Computed values

| compound | space group | system | functional | remark | result | expt. |
|---|---|---|---|---|---|---|
| Ti2MoCo2Si3 | #63 | - | SevenNet-l3i5 (machine-learned potential) | - | formation energy from the elements -0.77 eV atom⁻¹ | - |
| Ru2SnSeS2 | #7 | - | DFT-PBEsol | - | cell volume per atom 17.4 Å³/atom | - |
| ZrO2 | #29 | (100) surface, 5.3-Å-thick slab | RPBE | doubtful: the cells may differ in a second way, such as a distortion that only some of them made, so their differences needn't come from the stated change | electron affinity (EA) 3.21 eV | ZrO2 (phase not stated): electron affinity = 2.5 eV |
| TiFeB2 | #31 | (100) surface, 4.5-Å-thick slab | DFT-PBE | not the ground state | magnetic moment per atom 0.30 Bohr magnetons per atom | - |